Within HSE06+SOC, NbRuP in Pnma is found to have a σ_cc/τ at zero doping and T = 300 K of 53 ×10¹⁸ per Ω m s, a σ_cc/τ at zero doping and T = 600 K of 54 ×10¹⁸ per Ω m s and a σ_cc/τ at zero doping and T = 900 K of 57 ×10¹⁸ per Ω m s.